Simulation summary

amorphous HfO2 surface bearing 6.7 OH groups per nm², reaction [C5H9O2]* + HfCp(NMe2)3 → NMe2* + [C5H9O2]Hf(C5H5)(NMe2)2* (HfCp(NMe2)3 = (cyclopentadienyl)tris(dimethylamido)hafnium) at a full inhibitor layer of pivalic acid (bound by tBuCOOH + OH* → C5H9O2* + H2O; 3.3 per nm²), simulation cell cross-section 1.19 nm² by optB88-vdW//r2SCAN+rVV10 (remark: not checked against measurements; from a constrained structure, not a true saddle; one patch of a glass that a learned potential made) → saddle-point energy relative to the isolated reactants 2.01 eV, reaction barrier from the adsorbed state 2.94 eV
clean Co(0001) surface, reaction HfCl4 → HfCl3* + Cl* at a full inhibitor layer of (dimethylamino)trimethylsilane (bound by SiMe3(NMe2) → SiC5H14N* + ½ H2; 2.0 per nm²), less one molecule per cell,, simulation cell cross-section 1.47 nm² by r2SCAN+rVV10 (remark: not checked against measurements; from a constrained structure, not a true saddle) → saddle-point energy relative to the isolated reactants -2.41 eV, reaction barrier from the adsorbed state 0.12 eV, inhibitor-induced shift in transition-state energy (inhibited minus uninhibited surface, each at its best site) -0.34 eV
amorphous Al2O3 surface bearing 7.2 OH groups per nm², reaction O-H* + MoCl5 → O-MoCl4* + HCl at a full inhibitor layer of acetic acid (bound by AcOH + OH* → C2H3O2* + H2O; 5.4 per nm²), less one molecule per cell,, simulation cell cross-section 1.11 nm² by rev-vdW-DF2//r2SCAN+rVV10 (remark: not checked against measurements; a surface atom is drawn up, over an unknown barrier; one patch of a glass that a learned potential made; the reference layer relaxed to a lower form; the slab has a lower form; the top may be a constrained point on the way into the layer) → saddle-point energy relative to the isolated reactants 1.41 eV, inhibitor-induced shift in transition-state energy (inhibited minus uninhibited surface, each at its best site) 2.42 eV
methyl-terminated amorphous SiO2 with residual OH (2.8 Si-CH3 and 1.4 OH per nm²), a model of SiOCH, reaction OH* + AcOH → OAc* + H2O (AcOH = acetic acid), simulation cell cross-section 1.45 nm² by ωB97M-V//r2SCAN+rVV10 (remark: r2SCAN+rVV10 missed its lab check on barriers; one patch of a glass that a learned potential made; the slab may have a lower form) → saddle-point energy relative to the isolated reactants 0.10 eV
clean Mo(110) surface, reaction [C2H3O]* + Hf(NMe2)4 → NMe2* + [C2H3O]Hf(NMe2)3* (Hf(NMe2)4 = tetrakis(dimethylamido)hafnium) at a full inhibitor layer of acetic acid (bound by AcOH → C2H3O* + O* + ½ H2; 3.9 per nm²), simulation cell cross-section 1.54 nm² by optB88-vdW//r2SCAN+rVV10 (remark: not checked against measurements) → saddle-point energy relative to the isolated reactants -0.06 eV, reaction barrier from the adsorbed state 1.02 eV, reaction energy to the adsorbed products, relative to the separated reactants -0.67 eV
clean TiN (100) facet, reaction Ru(dmbd)(CO)3 → Ru(dmbd)(CO)2* + CO* (Ru(dmbd)(CO)3 = tricarbonyl(2,3-dimethylbutadiene)ruthenium) at a full inhibitor layer of 3-hexyne (bound by hexyne → C6H9* + ½ H2; 2.8 per nm²), simulation cell cross-section 1.78 nm² by rev-vdW-DF2//r2SCAN+rVV10 (remark: not checked against measurements; an unconfirmed saddle) → saddle-point energy relative to the isolated reactants 1.88 eV, inhibitor-induced shift in transition-state energy (inhibited minus uninhibited surface, each at its best site) 2.44 eV
clean C54-TiSi2(001) surface, reaction Hf(NMe2)4 → C8H23HfN4* + H* (by C-H scission; Hf(NMe2)4 = tetrakis(dimethylamido)hafnium) at a full inhibitor layer of butanethiol (bound by BuSH → C4H9S* + H*; 5.1 per nm²), simulation cell cross-section 1.57 nm² by r2SCAN+rVV10 (remark: not checked against measurements; a higher saddle may lie on the way; an unconfirmed saddle; the slab has a lower form) → saddle-point energy relative to the isolated reactants 2.74 eV, reaction barrier from the adsorbed state 3.32 eV, inhibitor-induced shift in transition-state energy (inhibited minus uninhibited surface, each at its best site) 5.20 eV
hydrogenated amorphous silicon carbonitride (SiCN:H) with 21% H (modelled as Si46N32C26H28), reaction Si-H + HF → Si-F + H2 of one molecule with one Si-H bond, at one 1.49 Å bond picked as typical, with the attacked Si bonded to H at 1.49, N at 1.87, C at 1.88 and C at 1.98 Å, and the leaving H to 1 Si by rev-vdW-DF2 on r2SCAN+rVV10 geometries (remark: barely checked against measurements; the glass is a bond-switching model; this glass's gap and easiest reactions may be those of defects; probably about 0.2 eV too low, to judge by coupled cluster on molecules) → TS energy (relative to the isolated molecule and bare glass) 1.06 eV, activation energy E_a from the lowest-energy pre-reaction state at the bond 1.49 eV
hydrogenated amorphous SiCN with 39 atomic percent hydrogen (simulated as Si36N22C28H54), reaction Si-C + HBr → Si-Br + H-C of one molecule with one Si-C bond, scission of one 1.92 Å bond chosen for its low-lying transition state, with 2 N and 2 C around the attacked silicon and 1 H and 3 Si around the leaving carbon, whose other bonds lie 93°, 102° and 146° from it by rev-vdW-DF2 on r2SCAN+rVV10 geometries (remark: barely checked against measurements; the glass is a bond-switching model; probably about 0.2 eV too low, to judge by coupled cluster on molecules; the highest of 2 saddles) → TS energy (relative to the isolated molecule and bare glass) -0.19 eV, activation energy E_a from the lowest-energy pre-reaction state at the bond 0.34 eV
clean W(110) surface, reaction Hf(NMe2)4 → C8H23HfN4* + H* (by C-H scission; Hf(NMe2)4 = tetrakis(dimethylamido)hafnium) at a full inhibitor layer of benzenethiol (bound by PhSH → C6H5* + S* + ½ H2; 2.0 per nm²), less one molecule per cell,, simulation cell cross-section 1.48 nm² by optB88-vdW//r2SCAN+rVV10 (remark: not checked against measurements) → saddle-point energy relative to the isolated reactants -0.80 eV, reaction barrier from the adsorbed state 0.62 eV, inhibitor-induced shift in transition-state energy (inhibited minus uninhibited surface, each at its best site) 2.13 eV, reaction energy to the adsorbed products, relative to the separated reactants -1.82 eV
clean Ru(0001) surface, reaction CoCp(CO)2 → Co(C5H5)(CO)* + CO* (CoCp(CO)2 = dicarbonyl(cyclopentadienyl)cobalt) at a full inhibitor layer of acetylacetone (enol) (bound by Hacac → C5H7O2* + ½ H2; 2.5 per nm²), simulation cell cross-section 1.57 nm² by rev-vdW-DF2//r2SCAN+rVV10 (remark: not checked against measurements; its electronic state is in doubt; the inhibitors move aside, over an unknown barrier; the top may be a constrained point on the way into the layer) → saddle-point energy relative to the isolated reactants 0.36 eV
amorphous Si3N4 with surface densities of 4.3 NH2 and 4.3 NH per nm², reaction Ru(tmm)(CO)3 → Ru(tmm)(CO)2* + CO (Ru(tmm)(CO)3 = tricarbonyl(trimethylenemethane)ruthenium) at a full inhibitor layer of benzenethiol (bound by PhSH + NH2* → C6H5S* + NH3; 3.4 per nm²), simulation cell cross-section 1.16 nm² by ωB97M-V//r2SCAN+rVV10 (remark: not checked against measurements; a higher saddle may lie on the way; from a constrained structure, not a true saddle; its edge-sharing tetrahedra may be unusually reactive; one patch of a glass that a learned potential made; the slab has a lower form) → saddle-point energy relative to the isolated reactants 2.30 eV, reaction barrier from the adsorbed state 2.89 eV, inhibitor-induced shift in transition-state energy (inhibited minus uninhibited surface, each at its best site) 1.45 eV